DFT results

orthorhombic Zr2Si3As (Cmcm) by r2SCAN => volume 17.5 Å³ per atom
tetragonal LiAgCdGeS4 (I-4) by r2SCAN => formation energy -0.73 eV per atom
BaSiN2 (Cmce), (010) surface by band alignment in G0W0 (on r2SCAN's bands) => ionisation energy by G0W0 at the most stable face 2.72 eV, electron affinity by G0W0 -1.91 eV
orthorhombic Hf4CuAu3(2 1 0) surface (Pmm2) by PBEsol => surface energy 1.90 J/m²
rhombohedral Ca7GeTe8F48 (R3m) by r2SCAN0 => theoretical band gap 6.74 eV
orthorhombic LiCuAl (Imma) by r2SCAN => volume 14.8 Å³ per atom
monoclinic RbCa3FeNb3O13 (P21) by r2SCAN => largest atomic moment 3.02 μB, magnetisation 0.00 T, lead of parallel spins over the best other order -13.4 meV per magnetic atom
cubic Mn6Ti8O25 (Pm-3m) by r2SCAN+rVV10 => formation energy -2.74 eV per atom